First-principles data

We ran DD-r²SCAN on S_O–Li_i in α-quartz silicon(IV) oxide (space group P3_221) (spin magnetic moments of 0 and 1 μB in charge states +1 and 0, respectively) (remark: one charge is never the lowest (negative U); the pair isn't bound at some charges; one vibration describes it poorly; such values missed their lab check) and found that its Huang Rhys factor (charge +1, from the geometry of charge 0) is 97, its effective phonon energy (charge +1, along the +1/0 configuration coordinate) is 50 meV, its effective phonon energy (charge 0, along the +1/0 configuration coordinate) is 36 meV and its emission width at 0 K (hole capture at charge 0) is 0.65 eV.
We ran r²SCAN on Si_Ga–V_In in indium gallium zinc oxide (InGaZnO4) (space group P2/m) (cations ordered, In site, first shell of 6 O with mean distance 2.19 Å, m_tot = 2 μB at q = +2 and 1 μB at q = +1) (remark: the same atoms are lower as another defect; one vibration describes it poorly; from an extrapolated curve; such values missed their lab check) and found that its Huang Rhys factor (charge +2, from the geometry of charge +1) is 21.